Calculated properties

A Si–La defect pair (Si_Hf–La_Hf) in ordered Hf0.5Zr0.5O2 [Pc] (polar orthorhombic phase, Hf and Zr in alternate (001) planes, charge 0, spin 1/2, about C1 symmetry, nucleus: O with 2 Hf at 2.07 to 2.12 Å and 1 Zr at 2.14 Å, 2.55 Å from the atom with the most spin) was studied in HSE06 (remark: a lower, rearranged state exists), where its ¹⁷O hyperfine coupling (A_xx + A_yy + A_zz)/3 equals -9.65 MHz, its uniaxial hyperfine constant b of the oxygen-17 nucleus (A∥ = a + 2b) equals -8.79 MHz, its ¹⁷O nuclear quadrupole coupling e²Qq/h equals 1.59 MHz, its η_EFG equals 0.47, its N↑ − N↓ in the atom's Voronoi cell equals 0.049 electrons and its site-projected net spin of s character (PAW sphere) equals 0.002 electrons.
the elementary step Ni(CH2CHCH2)* → Ni(CH2CHCH)* + H* on NiAl(110) (Al/Ni termination, Al(CH3) precoverage 6.4 nm⁻²) (0.94 nm² cell) was studied in RPBE//rev-vdW-DF2 (remark: the layer rearranges into a higher form than its reference, and a lower one may exist; it binds differently on the clean surface), where its TS energy shift, covered minus clean surface, gas-referenced equals 0.91 eV.
The recoil ejection of MoBr from the surface of pristine Mo(110) after an uptake of 7.2 Br atoms nm⁻² (kick along the outward normal to the group MoBr as a whole with ligands that it shared with its neighbours, which has 10 Mo-Mo, 1 Mo-Br and 2 Br-Mo bonds to the surface and whose Mo lies 2.07 Å below the highest atom, 0.84 nm² cell at 0 K) was studied in PBEsol on r²SCAN geometries (remark: the same calculation in r2SCAN missed its lab check on differences between elements' cohesive energies), where its unrelaxed removal energy of neutral MoBr (all atoms fixed) equals 9.85 eV.
C on As's site next to a vacancy of As in zinc-blende GaAs [F-43m] (charge +1, spin 1/2, about Cs symmetry, nucleus: Ga with 1 C at 1.98 Å and 2 As at 2.46 Å, 4.74 Å from the atom with the most spin) was studied in PBEsol on HSE06 geometries (remark: this charge is never the stable one; the isotropic part lacks core polarization), where its ⁶⁹Ga isotropic hyperfine coupling equals 33.1 MHz and its Ga-69 dipolar hyperfine constant A_dip (A∥ = A_iso + 2A_dip) equals 4.66 MHz.
Within a mean-field microkinetic model on optB88-vdW//rev-vdW-DF2 (worse than guessing on published processes), Ru growth on Ru(0001) by thermal ALD, half-cycle A: Ru3(CO)12, half-cycle B: CH3OH (doses: 10 Pa for 2 s then 100 Pa for 10 s, with 5 s purges) (remark: this model missed its lab check; the model has no sink for the precursor's carbon, so any that stays limits growth; unlimited, CVD-like growth from an endless supply of gas, with solid C favoured) is found to have a net growth per cycle of ruthenium at a deposition temperature of 200 °C of 2700 atoms/nm².
Within HISS, As_Si near the interface of SiO2 with the polar (0001) and (000-1) faces of 4H-SiC (2.5 Å into the amorphous SiO2 from interface 2, the C face, (000-1), of 4H-SiC against SiO2, at a site bonded to 1 C + 3 O) (remark: one site in one model; shallow levels aren't counted; its depth differs with its charge) is found to have a stable charge state in the p-type limit (E_F at the top of the 4H-SiC valence band) of 1 e and a stable charge state at the CBM of 4H-SiC of -1 e.
An unsupported (110) film with a thickness of 0.73 nm, made of Ni [Fm-3m] (6 atomic layers) was studied in r²SCAN on rescaled PBEsol geometries, where its max. site magnetic moment equals 0.86 μB, its algebraically smallest magnetic moment on any atom (largest moment defined as positive) equals 0.67 μB and its net magnetic moment per 6-atom cell (sum of atomic moments) equals 4.48 μB.
Vacancy-assisted Pt migration in VN [P-6m2] (on N's site, paired with a vacancy of N) was studied in PBEsol on r²SCAN geometries (remark: not checked against measurements; an upper bound; activation energies built on it missed their lab check), where its activation energy for migration in three dimensions equals 3.64 eV and its E_saddle,max (solute hops) − E_min (solute–vacancy pair) equals 1.41 eV.
Within r2SCAN, the 11 O atoms (those within 4 Å of the defect) at interstitial H (charge -1; as H on metal; nearest metals Ga at 1.8 Å, In at 1.9 Å, In at 3.0 Å, In at 3.6 Å and In at 3.7 Å) in amorphous In-Ga mixed oxide with a molar In-to-Ga ratio of 1:1 (remark: not checked against measurements; a learned potential made the glass; usually not the lowest form at this charge; includes a lasting rearrangement of the glass; without the cell's charged background, about 0.2 eV higher per unit of positive charge) is found to have an initial-state contribution to the mean oxygen 1s binding-energy shift from the same atoms in the absence of the defect of -0.14 eV.
A Ti–F defect pair (Ti_Hf–F_O) in hafnon (HfSiO4) (charge -1, Cs symmetry) was studied in RPBE at r²SCAN's lattice, where its fluorine–silicon bond distance in the defect center equals 1.651 Å.
Within r2SCAN, iodine trapped by the silicon vacancy in RuSi [Pm-3m] (I next to 8 Ru and 6 Si) (remark: not checked against measurements; the small cell strains the interstitial, raising its energy) is found to have a ZPE-uncorrected E_bind(I_i–vacancy) with attraction taken as positive of 6.22 eV and a vacancy trapping energy of interstitial iodine with zero-point correction (positive when trapping is favorable) of 6.22 eV.
The reaction Te-O + HF → Te-F + H-O of one molecule with one Te-O bond in glassy TeO2 (at one 2.13 Å bond picked for a low transition state, with the attacked Te bonded to 4 O, and the leaving O to 2 Te at an angle of 112° to the bond, in the product) was studied in r²SCAN+rVV10 (remark: a learned potential made the glass; the molecule splits at another bond first), where its q_Bader(attacked Te) equals 2.30 e, its Bader charge of the leaving oxygen equals -1.22 e, its AIM charge on the fluorine atom from the reactant molecule equals -0.78 e and its transferred-H Bader charge equals 0.66 e.